Co(0001) (clean surface), surface Co atom (bonded to 9 Co, and to Mo of the adsorbate; level with the adsorbate-free surface's top heavy atom) beside reacted Mo(CO)6 (split into C5MoO5 (on Co) and CO (on Co)), 1.19 nm⁻² coverage | PBEsol ΔSCF on r2SCAN+rVV10 geometries (remark: its lab check passed, but had no case like this; its calibration, in a metal, may not carry over; other products may be lower; about the mean of a spin-split line) | Co 2p3/2 XPS peak position on a Fermi-referenced binding-energy scale calibrated with one measured line: 778.24 eV